Computed values

compound  symmetry  system  method  surface energy [J/m^2]
LaMg₂Ge₂  P4/mmm  (111) slab  DFT-r2SCAN  0.90
BaAuBi  P-6m2  (0001) slab  r2SCAN+rVV10  0.80
wurtzite beryllium monoxide  -  (11-20) slab  r2SCAN+rVV10  1.84
TlHf₂ZrS₆  Cm  (001) slab  DFT-r2SCAN  0.11
KAcRh4As4  Cmmm  (100) surface, another cut  r2SCAN+rVV10  0.88
ThZr₃Sb  Cmcm  (010) slab  r2SCAN+rVV10  0.72
baddeleyite-type scandium oxide fluoride  -  (100) slab  DFT-r2SCAN  0.86
Mg3TeO6  R-3  (21-34) surface  DFT-r2SCAN  1.51